Calculated properties

Si, substitutional nickel dopant (Ni_{Si}), charge -2, spin 1, about C3v symmetry, nucleus: Ni with 4 Si at 2.25 to 2.26 Å, part of the defect and with the most spin / HSE06 / net spin on the atom (in its Voronoi cell) 1.092 electrons / net s spin on the atom (in its PAW sphere) 0.004 electrons / net p spin on the atom (in its PAW sphere) 0.059 electrons / net d spin on the atom (in its PAW sphere) 0.857 electrons